crystal & space group & functional & formation energy from the elements [eV atom⁻¹] \\
\hline
ScAlP2 & P4/mmm & DFT-r2SCAN & -0.94 \\